{"compound": "[IrCl4(H2O)2](aq)", "system": "octahedral, spin multiplicity 2", "method": "B3LYP-D4/C-PCM with no outer waters", "shortest bond length from Ir to Cl [Å]": 2.299, "longest bond length from Ir to Cl [Å]": 2.321, "bond length from Ir to water [Å]": 2.132}